Computed values

The neutral point defect V$_{Al}$ (site 1 of 2) in InAl$_3$NAs$_3$ in #8 (32-atom cell) was studied in DFT (PBEsol) (remark: doubtful: the moment doesn't fit the electron count, so bands are partly filled on this k-mesh), where its total spin magnetic moment of the cell equals 0.664 Bohr magnetons and its maximum local spin moment equals 0.146 Bohr magnetons.